ruthenia (space group No. 136) (rutile type, shear system (010)[001], other stress components held at zero) was studied in r²SCAN (remark: not checked against measurements; run without spin, though a magnetic state lies lower at the highest stress; approximate; only a few wavevectors were tested), where its critical true stress σ_c (phonon instability occurs first) equals 27.9 GPa and its engineering shear strain γ at first instability equals 25.5 %.
titanium(IV) oxide (space group No. 141) (anatase structure, shear on the (001) plane along [010], all other stress components relaxed) was studied in r²SCAN (remark: not checked against measurements; approximate; only a few wavevectors were tested), where its ideal strength (true stress, limited by elastic instability) equals 6.04 GPa and its engineering shear strain γ at first instability equals 19.6 %.